{"formula": "tetragonal B3P2Sb", "sg": "P-4m2, tetragonal", "xc": "GGA-PBEsol", "remark": "without LO-TO splitting", "highest zone-center phonon frequency [cm⁻¹]": 746}
{"formula": "trigonal ZrTi2Ni3Si3", "sg": "P3m1, trigonal", "case": "biaxially strained by +1.5% in the (0001) plane", "xc": "GGA-PBEsol", "remark": "without LO-TO splitting", "highest zone-center phonon frequency [cm⁻¹]": 359}
{"formula": "hexagonal Zr2Al", "sg": "P63/mmc, hexagonal", "case": "lattice parameters set to Ti2Al values", "xc": "PET-MAD-S 1.6 (machine-learned potential)", "remark": "without LO-TO splitting", "highest zone-center phonon frequency [cm⁻¹]": 412}
{"formula": "hexagonal CaAl2O4", "sg": "P6322, hexagonal", "xc": "GGA-PBEsol", "remark": "without LO-TO splitting", "highest zone-center phonon frequency [cm⁻¹]": 1063}